Computed values

NiPt5Fe2 (#139) by DFT (PBEsol) -> mixing enthalpy with respect to Pm-3m Ni3Fe and Pm-3m Pt3Fe -11.15 meV atom⁻¹, ν_H 0.317, longitudinal acoustic velocity (polycrystalline average) 4.737 km/s, polycrystalline transverse sound velocity 2.453 km/s, Debye temperature (elastic) 340.6 K